DD-PBE0 gives O at an interstitial site in low-density amorphous InGaZnO4, ρ = 4.75 g cm⁻³ (site whose relaxed geometry at charge 0 is a peroxide anion, cation neighbors In at 2.17 and 2.25 Å for one O, Zn at 2.09 Å and In at 2.16 Å for its partner) (remark: a learned potential made the glass; not checked against measurements, and a related check on crystals missed; a single hole may be bound too weakly; one site in one model; includes a lasting rearrangement of the glass) an effective correlation energy U_eff of -1.16 eV.
HSE06 gives a substitutional carbon defect (C_Si) near the SiO2-on-SiC interface (4H polytype, (1-100) plane) (2.8 Å past interface 1 into 4H-SiC, position bonded to 4 carbon atoms) (remark: one site in one model; not converged with the cell's size; this method missed its lab check) an effective U for charge state -1 of -0.13 eV.